monoclinic HfZrTi4N6 (Cm, #8); MS2 (remark: doubtful: it includes the strain energy of another functional's geometry); formation energy referenced to the C2/m phases of HfTi2N3 and ZrTi2N3: 0.750 meV atom⁻¹